{"compound": "GeO8Sn3", "space_group": "Immm", "system": "uniaxially strained by +1.5% along [010]", "method": "rigid-ion Morse (force field)", "E_strained − E_unstrained [meV per atom]": 2.720, "σ_uniaxial (tensile > 0) [GPa]": 5.063}
{"compound": "LuSi2TaO8", "space_group": "I-4", "system": "+2.4% biaxial strain in the (001) plane", "method": "GGA-PBE", "E_strained − E_unstrained [meV per atom]": 15.72, "average of the two in-plane principal stresses (tension taken as positive) [GPa]": 10.53}
{"compound": "Ga2TeSe", "system": "sheet, +2% uniaxial strain along a shortest lattice vector", "method": "PET-OMat-S (machine-learned potential)", "E_strained − E_unstrained [meV per atom]": 2.441, "in-plane uniaxial stress (+ tensile, − compressive) [N/m]": 1.110}
{"compound": "O4SiSn", "space_group": "Cmmm", "system": "ε_biax = +3% in the (010) plane", "method": "rigid-ion Morse (force field)", "E_strained − E_unstrained [meV per atom]": 35.90, "average of the two in-plane principal stresses (tension taken as positive) [GPa]": 17.85}